Simulation summary

Ag12Sn3Sb in Pmm2, neutral Sn vacancy (site 1 of 3), 32-atom cell by GGA-PBEsol -> electronic DOS in a window of about ±0.4 eV centered on the Fermi energy 0.281 states/eV per atom
NbTi5N6 in P-3m1, C replacing N (CN) (site 2 of 3), 16.7% C by r²SCAN -> electronic DOS in a window of about ±0.4 eV centered on the Fermi energy 0.383 states/eV per atom